rhombohedral KCd4As3 (space group R-3m) was studied in r2SCAN+rVV10, where its mass per unit volume equals 5.73 g cm⁻³, its ΔE vs. competing phases equals -27 meV per atom, its E_coh equals 2.26 eV atom⁻¹ and its N(E_F) equals 0.01 per eV per atom.

orthorhombic Tm3CoSi2 (space group Pnma) was studied in DFT (r2SCAN), where its mass per unit volume equals 8.38 g cm⁻³, its ΔE vs. competing phases equals 19 meV per atom and its N(E_F) equals 0.54 per eV per atom.

NaMn2(PO4)(P2O7) (space group C2/c) was studied in DFT (r2SCAN), where its mass per unit volume equals 3.39 g cm⁻³, its ΔE vs. competing phases equals 15 meV per atom and its E_coh equals 5.20 eV atom⁻¹.

orthorhombic CaRh2Si (space group Pnma) was studied in DFT (r2SCAN), where its mass per unit volume equals 6.87 g cm⁻³, its ΔE vs. competing phases equals 116 meV per atom, its E_coh equals 5.15 eV atom⁻¹ and its N(E_F) equals 0.42 per eV per atom.

cubic Zr3SnO8 (space group P-43m) was studied in r2SCAN+rVV10, where its mass per unit volume equals 6.45 g cm⁻³, its ΔE vs. competing phases equals 40 meV per atom and its E_coh equals 6.98 eV atom⁻¹.

Within r2SCAN+rVV10, monoclinic Cd2Sb2AsCl (space group C2/c) is found to have a mass per unit volume of 5.53 g cm⁻³, a ΔE vs. competing phases of 34 meV per atom and an E_coh of 2.47 eV atom⁻¹.

rhombohedral Ba2CuAg (space group R3m) was studied in r2SCAN+rVV10, where its mass per unit volume equals 4.89 g cm⁻³ and its E_coh equals 3.04 eV atom⁻¹.

Within DFT (r2SCAN), orthorhombic NiRh6Ga5 (space group Immm) is found to have a mass per unit volume of 10.64 g cm⁻³, a ΔE vs. competing phases of -9 meV per atom, an E_coh of 4.94 eV atom⁻¹ and a N(E_F) of 0.26 per eV per atom.

Within r2SCAN+rVV10, Rb2P2S6 (space group Immm) is found to have a mass per unit volume of 2.64 g cm⁻³, a ΔE vs. competing phases of -60 meV per atom and an E_coh of 3.53 eV atom⁻¹.

orthorhombic DyAlO3 was studied in DFT (r2SCAN), where its mass per unit volume equals 7.78 g cm⁻³ and its ΔE vs. competing phases equals -9 meV per atom. When it is measured, the density is 7.702 g/cm³ (perovskite, from unit-cell volume).

Within DFT (r2SCAN), Ruddlesden-Popper Ba2ZrO4 is found to have a mass per unit volume of 6.02 g cm⁻³, a ΔE vs. competing phases of -9 meV per atom and an E_coh of 6.40 eV atom⁻¹.

Within r2SCAN+rVV10, cubic MgZn3S4 (space group P-43m) is found to have a mass per unit volume of 3.60 g cm⁻³, a ΔE vs. competing phases of 27 meV per atom and an E_coh of 3.52 eV atom⁻¹.

Within DFT (r2SCAN), La3SiN4F (space group Pnma) is found to have a mass per unit volume of 6.51 g cm⁻³, a ΔE vs. competing phases of -25 meV per atom and an E_coh of 6.11 eV atom⁻¹.

Within DFT (r2SCAN), La4GeAsTe2 (space group R-3m) is found to have a mass per unit volume of 6.12 g cm⁻³, a ΔE vs. competing phases of 11 meV per atom, an E_coh of 5.08 eV atom⁻¹ and a N(E_F) of 0.29 per eV per atom.

K3Au7 (space group Cmmm) was studied in DFT (r2SCAN), where its mass per unit volume equals 9.32 g cm⁻³, its ΔE vs. competing phases equals 6 meV per atom, its E_coh equals 2.96 eV atom⁻¹ and its N(E_F) equals 0.21 per eV per atom.

RbLi2P (space group Pmmn) was studied in r2SCAN+rVV10, where its mass per unit volume equals 2.35 g cm⁻³, its ΔE vs. competing phases equals -11 meV per atom and its E_coh equals 2.56 eV atom⁻¹.